{"compound": "MoSSe", "space_group": "P-3m1", "system": "P-3m1 atomic arrangement with 10% mixed pairs", "method": "PET-OMAD-S+D3(BJ) (machine-learned potential)", "energy relative to the P-6m2 order with 30% unlike pairs [meV/atom]": 0.784}
{"compound": "TaPI", "space_group": "P3m1", "method": "r2SCAN+rVV10", "remark": "doubtful: it includes the strain energy of another functional's geometry", "energy relative to the P-6m2 order with 30% unlike pairs [meV/atom]": -178.2}
{"compound": "NbSTe", "space_group": "P3m1", "system": "P3m1 atomic arrangement with 20% mixed pairs", "method": "PBE+D3(BJ)", "energy relative to the P-6m2 order with 30% unlike pairs [meV/atom]": -6.011}
{"compound": "NbSSe", "space_group": "P-6m2", "system": "P-6m2 atomic arrangement with 5% mixed pairs", "method": "PBEsol", "remark": "doubtful: it includes the strain energy of another functional's geometry", "energy relative to the P-6m2 order with 30% unlike pairs [meV/atom]": -2.712}